When Ti4W3IrSi8 (space group Pm) (+3% uniaxial strain along [010], other dimensions held) is calculated with DFT (PBEsol), the mean distance to the nearest neighbour is 2.492 Å, the shortest distance from Ir to its first shell of neighbours is 2.491 Å and the longest distance from Ir to its first shell of neighbours is 2.651 Å.

We ran DFT (PBE) on HfLu (space group P-6m2) (on the lattice of HfZr) and found that its mean distance to the nearest neighbour is 3.162 Å and its mean distance from the Lu site to its 12 nearest neighbours is 3.189 Å.